- SnTa2Te4 (space group Imm2, #44): r2SCAN meta-GGA calculated band gap 0.00 eV
- Al4AsB2N5 (space group P3m1, #156): PET-OMat-S (machine-learned potential) bulk modulus 79 GPa
- LiAsO2 (lithium metaarsenite) (space group P4/nmm, #129): HSE06+D3 calculated band gap 1.80 eV
- Al2FeIr2MnSc2 (space group P-4m2, #115): DFT (PBEsol) net magnetic moment 0.37 μB per atom
- Pd2NiSn (space group P4/nmm): PET-OMat-S (machine-learned potential) formation energy -0.36 eV per atom
- ScBr3 (scandium tribromide) (space group P63/m, #176): MS0 mean electron effective mass 1.53 electron masses
- GaInNNi6 (space group P42/mmc, #131): PET-OMat-S (machine-learned potential) shear modulus (Hill average) 51.64 GPa, Young's modulus (Hill average) 140.8 GPa, highest zone-centre vibration of the computed cell 580.1 cm⁻¹, energy relative to the F-43m order -11.78 meV/atom, Poisson's ratio (Hill average) 0.363, longitudinal speed of sound in a polycrystal 5.229 km/s
- Mn3GaVSe8 (space group R3m): MACE-MPA-0 (machine-learned potential) bulk modulus 35 GPa
- face-centered tetragonal indium, +3% uniaxial strain along [001]: DFT (PBEsol) density of states within about 0.2 eV of the Fermi level 0.421 states/eV per atom, mean Fermi velocity 15.73 10⁵ m/s
- Ga5La3Pt (space group P-62m, #189): PET-OMat-S (machine-learned potential) volume 22.9 Å³ per atom
- BaPtSi3 (space group I4mm), -4.5% biaxial strain in the (001) plane: PET-OMAD-S (machine-learned potential) lowest optical phonon at the zone centre (negative if imaginary) 123.5 cm⁻¹
- CdS2Se4Zn5 (space group P1, #1): DFT (PBEsol) mean electron effective mass 0.11 electron masses
- rutile vanadium dioxide, spins up-down-up-down: MS-PBEl net magnetic moment 0.00 μB per atom
- AsLu4Te3 (space group Cmmm, #65), at 1 GPa: HSE06 hybrid DFT calculated band gap 0.00 eV
- Fe3Si2 (space group R-3m): DFT (PBEsol) volume 12.1 Å³ per atom
- Sc2Zr2Se3S3 (space group Pm): DFT-LDA (remark: doubtful: it includes the strain energy of another functional's geometry) formation energy -1.69 eV per atom
- ordered W0.75Mo0.25O3 (space group I4mm, #107), at 3 GPa: r2SCAN meta-GGA (remark: doubtful) hole mass (harmonic mean over directions) 1.601 m_e
- Mn4Sb3Sn (space group P-6m2, #187), spins parallel: mBEEF largest spin moment on one atom 3.389 μB
- 3R-CaGe2 (space group R-3m): DFT (PBEsol) density of states within about 0.2 eV of the Fermi level 0.195 states/eV per atom, mean Fermi velocity 4.539 10⁵ m/s, shear modulus (Hill average) 41.03 GPa, Young's modulus (Hill average) 98.66 GPa, elastic constant C11 109.1 GPa, elastic constant C12 29.44 GPa
- NiPdTa (space group Pmmn, #59): r2SCAN meta-GGA formation energy -0.37 eV per atom
- Cu2ScZn (space group P4/mmm, #123): BEEF-vdW formation energy -0.18 eV per atom
- Ba3FeSb2O6 (space group P-3m1): r2SCAN meta-GGA lattice constant a 5.835 Å, lattice constant c 6.950 Å, density 6.542 g/cm³, mean distance to the nearest neighbour 2.236 Å
- Ag2Au3In (space group C2, #5): mBEEF formation energy -0.13 eV per atom
- Y2O3 (yttrium(III) oxide) (space group R-3c, #167): DFT-LDA (remark: doubtful: it includes the strain energy of another functional's geometry) energy relative to the Ia-3 structure 51.14 meV/atom